Calculated properties

With r2SCAN+rVV10, we obtain for PbCaK<sub>2</sub>Sb<sub>2</sub> [Ibam] a magnitude of C<sub>Q</sub>(Sb) of 241 MHz and a highest nuclear quadrupole resonance frequency of antimony of 64.0 MHz.